β-Ga2O3 (C2/m), Fe on Ga's site next to N on O's site, charge +1, spin 5/2, on the Ga site with 6 O at a mean 2.00 Å and the O site with 3 Ga at a mean 1.87 Å, about Cs symmetry, nucleus: Fe with 5 O at 1.94 to 2.13 Å and 1 N at 2.09 Å, part of the defect and with the most spin by HSE06 hybrid DFT (remark: transition-metal guests' couplings missed their lab check; the orbital term is left out, and may be large) -> principal value of A(⁵⁷Fe) closest to zero -20.0 MHz, ⁵⁷Fe hyperfine coupling constant A_2 (principal values A_1, A_2, A_3 in order of magnitude) -20.2 MHz, largest-magnitude principal value of the ⁵⁷Fe hyperfine tensor -20.9 MHz, core-electron contribution to the iron-57 contact hyperfine constant -29.6 MHz